r²SCAN gives triclinic Pb3HgS4 [P1, no. 1] (remark: doubtful) an orientationally averaged effective hole mass (harmonic average) of 0.235 m_e.
TASK predicts that YScCu2O4 [P-3m1] (remark: doubtful) has an orientationally averaged effective hole mass (harmonic average) of 6.168 m_e.
optB88-vdW predicts that tetragonal FeIr2Al3 [P4/mmm, no. 123] has a largest local spin magnetic moment μ_spin of 0.000 Bohr magnetons.
HSE06 gives hexagonal Hf6SnBi2 [P-62c, no. 190] a calculated bandgap energy of 0.00 eV.
GGA-PBEsol predicts that orthorhombic HfV3Mo2Ge4 [Amm2, no. 38] has a calculated bandgap energy of 0.00 eV.
PET-OMat-S (machine-learned potential) gives trigonal AuAgPd2In2 [P3m1, no. 156] an atomic volume of 18.0 Å^3/atom.
PET-OMat-S (machine-learned potential) gives MgCd3Ti4Bi4 [Amm2] (remark: without LO-TO splitting) an ω_max(Γ) of 233 cm^-1.
GGA-PBEsol gives orthorhombic AsNO [I2_12_12_1, no. 24] (lattice fixed to that of PNO) an orientationally averaged effective hole mass (harmonic average) of 1.673 m_e, a shear modulus (VRH average) of 22.03 GPa, an E_VRH of 60.01 GPa, an isotropic Poisson ratio (VRH) of 0.362 and a longitudinal wave speed cL in a polycrystal of 4.697 km s⁻¹.
HSE06 predicts that Ruddlesden-Popper Ba2SnO4 (+4.5% shear deformation between [110] and [001]) has a nearest-neighbor distance averaged over all atoms of 2.230 angstrom, a distance from tin to the closest atom in its first coordination shell of 2.060 angstrom and a distance from Sn to its farthest first-shell neighbor of 2.078 angstrom.
PBEsol+D3 predicts that Na2HI [P4/mmm] has an atomic volume of 26.1 Å^3/atom.
r2SCAN+rVV10 gives trigonal TiReSTe3 [P3m1, no. 156] a formation energy per atom of -0.39 eV/atom.
HSE06 gives monoclinic Ni7AuAl4 [Pm, no. 6] a density of states N(E) averaged over approximately EF ± 0.4 eV of 0.329 states/eV per atom.